Computed values

| formula | system | theory | remark | mean energy of the majority-spin W d level in the conduction band relative to the VBM [eV] | low-energy edge of the majority-spin tungsten d level in the conduction band, referenced to the valence band top [eV] | top of the spin-majority W d-derived band in the CB, measured from the VBM [eV] | filling of the majority-spin tungsten d level in the conduction band [%] | percentage of the majority-spin W d level in the conduction band residing on W [%] |
|---|---|---|---|---|---|---|---|---|
| tungsten-doped TiO2 in the anatase (I41/amd) structure (W on 6.25% of Ti sites, 1.8×10²¹ W atoms per cm³) | periodic array of neutral dopants, at the undoped r2SCAN lattice, no spin-orbit coupling | r2SCAN | not checked against measurements | 3.14 | 2.44 | 3.42 | 50 | 39 |